Ba7Bi2AsO2 (I4/mmm) by r2SCAN+rVV10 → ΔHf -1.72 eV per atom
Zr6PtSn2 (P-62m) by r2SCAN meta-GGA → cell volume per atom 22.1 A^3/atom
Y2Cu15Al2 (R-3m) by r2SCAN meta-GGA → ΔHf -0.18 eV per atom
CrF2 (P21/c) by r2SCAN+U → conduction-band density-of-states effective mass 3.3 mₑ, effective density of states in the conduction band at 300 K 1.5e+20 cm⁻³, energy of the next same-spin conduction band above the lowest conduction band 0.55 eV, separation between the spin-up and spin-down conduction band minima 0.65 eV, valence-band hole effective mass 6.4 mₑ, m*_DOS,h 8.0 mₑ